DFT results

| Compound | Space group | System | Theory | Result | expt. |
|---|---|---|---|---|---|
| zinc blende GaAs | F-43m | - | PBEsol | Voigt-Reuss-Hill Poisson ratio ν_VRH 0.243; polycrystalline longitudinal sound velocity 4.885 km s⁻¹; polycrystalline shear wave velocity 2.847 km s⁻¹; Debye characteristic temperature from elastic data 332.1 K | Poisson's ratio 0.24, longitudinal speed of sound 5.24 km/s, transverse speed of sound 3.35 km/s (single crystal, 300 K, piezoelectrically active shear mode), Debye temperature 362 K (273.2 K, calorimetric) |
| diamond-cubic Ge | Fd-3m | at p = 6 GPa | PBEsol | Voigt-Reuss-Hill Poisson ratio ν_VRH 0.265; polycrystalline longitudinal sound velocity 5.400 km s⁻¹; polycrystalline shear wave velocity 3.053 km s⁻¹; Debye characteristic temperature from elastic data 365.4 K | Ge (Fd-3m) at ambient pressure: Poisson's ratio 0.278 (close to -s12/s11, cube-axis value), longitudinal speed of sound 5400 m/s (low frequency), transverse speed of sound 3.18 km/s (298 K, quasi-isotropic); Ge (diamond cubic, Fd-3m) at ambient pressure: Debye temperature 378 K (calorimetric, from low-temperature heat capacity) |
| B1 ZnO | - | - | PBEsol | Voigt-Reuss-Hill Poisson ratio ν_VRH 0.335; polycrystalline longitudinal sound velocity 6.352 km s⁻¹; polycrystalline shear wave velocity 3.162 km s⁻¹; Debye characteristic temperature from elastic data 494.3 K | ZnO (P63mc): transverse speed of sound 2868 m/s (ceramic, conventionally sintered, extrapolated to zero porosity, ultrasonic velocity); ZnO (hexagonal, point group 6mm, P63mc): longitudinal speed of sound 6400 m/s (single crystal, extensional mode); ZnO (wurtzite, P63mc): Poisson's ratio 0.35 (single crystal, average computed from measured stiffnesses), Debye temperature 400 K (300 K) |
| CsAu intermetallic | Pm-3m | at p = 4.5 GPa | PBEsol | Voigt-Reuss-Hill Poisson ratio ν_VRH 0.362 | - |